| crystal | symmetry | case | method | remark | result |
|---|---|---|---|---|---|
| AlMoTaTi | P4mm | Hf incorporated on the Ta sublattice (Hf$_{Ta}$), 1 of 8 replaced | r2SCAN+SOC | doubtful: it includes the strain energy of another functional's geometry | substitution energy -0.02 eV |
| BeCdSe$_{2}$ | Pmn2$_{1}$ | (100) surface plane, 11.7 Å thick | PET-MAD-S 1.6 (machine-learned potential) | - | surface energy 0.33 J m⁻² |